DFT results

We ran DFT (PBE) on a neutral Mg vacancy in karrooite (MgTi2O5) in Cmcm (48-atom host supercell) and found that its mean outward relaxation of the nearest neighbours around the defect is 0.091 Å and its maximum change in position of a host atom is 0.162 Å.

When the (100) surface of RuCuAl4 in P4/nmm (4.1 Å film) is calculated with DFT (PBE), the E_vac − EF is 4.37 eV.

We ran DFT (PBE) on the (010) surface of Zn4S3Se in Cm (3.9 Å film) and found that its E_surf is 0.29 J/m².

When ordered In0.2Ga0.4Al0.4N in Cm is calculated with DFT (PBEsol), the D_calc is 5.363 g/cc, the mean nearest-neighbor separation is 1.927 Å, the a is 10.66 Å, the b-axis length is 3.206 Å, the c lattice constant is 7.884 Å and the interaxial angle β in the conventional cell is 119.6 °.

When the (001) surface of monoclinic AlNbO4 in C2/m (18.7 Å film) is calculated with WC, the electron affinity (EA) is 4.02 eV.

We ran r2SCAN+D3(BJ) on GaAlN2 in P4/mmm (under +0.8% of biaxial strain in the (001) plane) and found that its theoretical widest gap in the density of states around EF is 1.626 eV and its theoretical gap between the highest occupied and lowest unoccupied levels is 1.626 eV.

When Au2Ge2Te5 in P-3m1 is calculated with PET-OMAD-S (machine-learned potential), the wavenumber of the lowest-lying optical phonon at the Brillouin zone centre (negative if imaginary) is -29.20 cm⁻¹.

When neutral Al on the Ga site (site 2 of 2) in Ga2AlAs3 in P3m1 (24-atom supercell, referenced to the pure elements) is calculated with DFT (PBE), the formation enthalpy is -0.28 eV.

When SnGeO4 in Cmmm is calculated with PET-MAD-S 1.6+D3(BJ) (machine-learned potential), the volume is 10.6 Å³ per atom.

We ran DFT (PBEsol) on a free-standing 2D crystal of ordered SnS0.5Se0.5 (remark: doubtful: the k-points may have missed a band edge, or a crossing of bands) and found that its electron affinity (EA) is 3.34 eV.

When ordered Ba0.75Sr0.25FI in I4mm is calculated with DFT (PBEsol) (remark: doubtful: it includes the strain energy of another functional's geometry), the formation energy referenced to the P4/nmm phases of BaFI and SrFI is 15.32 meV per atom.

When a neutral Ge vacancy in a sheet of GeBiSbTe4 (28-atom cell) is calculated with DFT-LDA, the thickness between the outermost atoms is 10.86 Å, the mean outward relaxation of the nearest neighbours around the defect is -0.292 Å and the maximum change in position of a host atom is 0.305 Å.

We ran PBE+D3(BJ) on neutral Zr on the Ti site (site 2 of 2) in ordered Hf0.25Zr0.25Ti0.5S2 in P3m1 (36-atom supercell, referenced to the pure elements) and found that its formation enthalpy is -0.88 eV.

When Na8HfO6 in R-3 is calculated with SevenNet-0 (machine-learned potential), the K0 is 61 GPa.

We ran rev-vdW-DF2 on a neutral Sb vacancy (site 2 of 2) in Sb4As3Br3 in P-1 (40-atom supercell, referenced to the pure elements) (remark: doubtful: it includes the strain energy of another functional's geometry) and found that its formation enthalpy is 0.64 eV.

When ordered Ga0.5Al0.5P0.25As0.75(11-20) in R3m (d_slab = 5.9 Å) is calculated with DFT-LDA, the electron affinity (EA) is 5.25 eV.

We ran PW91 on a neutral Hf vacancy in Hf2TiN3 in I4/mmm (30-atom cell) and found that its electronic density of states near the Fermi level (within about 0.4 eV) is 0.286 states/eV per atom.

When Nb substituting for Ti in TiO2 in P3121 (1 in 9) is calculated with DFT (PBEsol), the substitution energy is 2.03 eV.

We ran DFT (PBEsol) on the (001) surface of MnAu2 in I4/mmm (8.6 Å film) and found that its mean nearest-neighbor separation is 2.739 Å, its film thickness (nucleus to nucleus) is 7.122 Å and its closest atom–atom distance is 2.719 Å.

When neutral As on the P site (site 1 of 2) in Ga6P2AsSb3 in Pm (24-atom supercell, referenced to the pure elements) is calculated with PBE+D3(BJ) (remark: doubtful: it includes the strain energy of another functional's geometry), the formation enthalpy is 0.14 eV.

We ran RPBE on Ti2HfCN2(110) in I4/mmm (d_slab = 4.4 Å) and found that its electronic density of states near the Fermi level (within about 0.2 eV) is 0.430 states/eV per atom.

When La2Zn6Sn2Ge in Amm2 is calculated with LAK (remark: doubtful: it includes the strain energy of another functional's geometry), the formation energy referenced to the P-62m phases of La2Zn6Ge3 and La2Zn6Sn3 is 8.748 meV per atom.

When As on the Si site (next to 2 Ni, 1 Pd and 4 Pt) in Pt3Pd2Ni3Si4 in Pm (substituted fraction x = 1/8) is calculated with DFT (PBE), the a is 6.485 Å, the b-axis length is 3.524 Å, the c lattice constant is 7.230 Å, the avg. dopant–NN distance (7 neighbors) is 2.498 Å and the atomic volume change ΔΩ/Ω0 is 1.680 %.

When GeSb2S4 in R3m is calculated with rev-vdW-DF2, the a is 3.864 Å and the c lattice constant is 37.68 Å.

When Ta3Ga in Pm-3n is calculated with DFT (PBE), the electronic density of states near the Fermi level (within about 0.4 eV) is 1.193 states/eV per atom.

When GeSe2(010) in Fdd2 (d_slab = 16.1 Å) is calculated with PW91, the ionization potential (IP) is 5.78 eV.

We ran DFT (PBE) on ordered GaP0.5As0.5(100) in Pmn2_1 (d_slab = 5.9 Å) and found that its electron affinity (EA) is 4.47 eV.

When CoNiB2(010) in Amm2 (d_slab = 5.7 Å) is calculated with DFT (PBEsol), the mean nearest-neighbor separation is 1.903 Å, the film thickness (nucleus to nucleus) is 4.176 Å and the closest atom–atom distance is 1.747 Å.

When Ge2BiSbTe5(010) in Cm (d_slab = 9.1 Å) is calculated with HSE06 hybrid DFT (remark: doubtful), the ionization potential (IP) is 4.97 eV.

When SnGe2SeTe2 in P3m1 is calculated with DFT (PBE), the wavenumber of the lowest-lying optical phonon at the Brillouin zone centre (negative if imaginary) is 47.55 cm⁻¹.

When K substituting for Cs in CsMn2P2 in I4/mmm (1 in 5) is calculated with DFT (PBEsol), the substitution energy is 0.20 eV.

We ran DFT (PBEsol) on Sn on the Ta site (site 2 of 2) in ordered Na0.5Li0.5TaO3 in R3 (substituted fraction x = 1/8) (remark: doubtful) and found that its substitution energy is 6.71 eV.